Computed values

r2SCAN run on Cu2Ga2TeS3 (space group C2) finished: average Bader charge of Cu = 0.46 e, average Bader charge of Ga = 1.13 e, average Bader charge of Te = -0.46 e, average Bader charge of S = -0.91 e
r2SCAN run on orthorhombic CaIrPt (space group #74) finished: K_0 = 166 GPa
r2SCAN+rVV10 run on triclinic C14H5AsO5S2W (space group #2) finished: average Bader charge of W = 1.53 e, average Bader charge of H = 0.10 e, average Bader charge of C = 0.19 e, average Bader charge of As = 0.69 e, average Bader charge of O = -1.19 e, average Bader charge of S = 0.28 e
r2SCAN run on monoclinic Ag2Ba3Ge2 (space group #12) finished: product of resistivity and electron mean free path along the least favourable axis = 104 ×10⁻¹⁶ Ω m²